| Compound | Space group | Case | Method | Result | experiment |
|---|---|---|---|---|---|
| 15R-zinc sulfide | - | +4.5% shear strain between [11-20] and [1-100] | mBJ | hole effective mass (harmonic mean over directions) 0.654 m_e | unstrained ZnS (phase not stated): hole mass = 0.57 m_e (weighted average) |
| ordered Al0.5Ga0.5P0.75As0.25 | No. 6 | +1.6% uniaxial strain along [100] | DFT-PBEsol | hole effective mass (harmonic mean over directions) 0.288 m_e; strain energy 2.525 meV/atom; tension-positive uniaxial stress 2.486 GPa | - |